DFT results

rock-salt tantalum monocarbide (Fm-3m, No. 225), interstitial H (H_i) diffusion, path: the lowest for long-range travel
functional: RPBE
remark: not checked against measurements
migration barrier: 0.34 eV
migration volume (positive if pressure raises the barrier): -0.9 Å³
slope of the migration barrier with tensile biaxial strain in the (001) plane: 28 meV/%
slope of the migration barrier with tensile strain under uniaxial stress along [100]: 12 meV/%

H out-diffusion at the Ni/Si-terminated NiSi(111) surface, axes b < a < c, the most weakly bound atom of an adsorbed layer of 10.4 H atoms/nm² (8 per cell), with the others left on the surface, from its most stable site 2.15 to 4.3 Å deep to that up to 2.15 Å deep, no tunneling
functional: rev-vdW-DF2 + harmonic transition-state theory
remark: not checked against measurements
log10 of the rate constant in s⁻¹ (200 °C): 9.1
log10 of the rate constant in s⁻¹ (300 °C): 9.8
log10 of the rate constant in s⁻¹ (400 °C): 10.3

BH3 on β-Si3N4(0001) with surface coverages of 6.0 NH2/nm² and 6.0 NH/nm², coverage 0.67 per nm², intact
functional: RPBE-D3//r2SCAN+rVV10
remark: not checked against measurements
adsorption energy (against half a free B2H6 molecule): -0.70 eV

elementary step H2* → 2H* on Ru(0001) with an O precoverage of 7.9 × 10¹⁴ atoms/cm², 1.02 nm² cell
functional: optB88-vdW//rev-vdW-DF2
remark: the same calculation in rev-vdW-DF2 missed its lab check on clean surfaces' barriers
activation barrier from the adsorbed reactant: 0.20 eV
reverse activation barrier from the separately adsorbed products: 0.20 eV
energy of the transition state relative to the gas-phase reactant: -0.05 eV
energy of the transition state less that on the clean surface, both relative to the gas: 0.34 eV

AlMe3 adsorbed on bare 4H-SiC(11-20), coverage 0.93 per nm², intact
functional: HSE06-D3//r2SCAN+rVV10
remark: the same calculation in r2SCAN+rVV10 missed its lab check
adsorption energy (against half a free Al2Me6 molecule): -3.06 eV

gas-phase DEA channel AlH2(PH3) + e⁻ → AlH2⁻ + PH3
functional: CCSD(T)//ωB97X-D3(BJ)
remark: not checked against measurements
thermochemical threshold energy at 0 K: -0.55 eV

LuSn2 (Cmcm), r2SCAN structure, axes c < a < b
functional: HSE06 + Boltzmann transport with a constant mean free path
remark: not checked against measurements
transverse orbital magnetoresistance Δρ/ρ (averaged over three axes, with field times mean free path at 100 T nm): 2.0 %
transverse orbital magnetoresistance Δρ/ρ (averaged over three axes, with field times mean free path at 1000 T nm): 48 %
longitudinal orbital magnetoresistance Δρ/ρ (averaged over three axes, with field times mean free path at 100 T nm): 1.1 %
longitudinal orbital magnetoresistance Δρ/ρ (averaged over three axes, with field times mean free path at 1000 T nm): 23 %

Hf(NMe2)4 adsorbed on W(110), with half a layer of O in threefold hollows (2×1), coverage 0.88 per nm², intact
functional: r2SCAN+rVV10
remark: partly dissociated, with a bond stretched by over 18%; at best metastable, as a reacted form is lower in r2SCAN+rVV10
shortest bond from adsorbate N to surface W: 2.30 Å
shortest bond from adsorbate Hf to surface O: 2.20 Å
largest change in Hf-N bond length on adsorption: 0.441 Å
largest change in C-N bond length on adsorption: 0.045 Å
largest change in C-H bond length on adsorption: -0.011 Å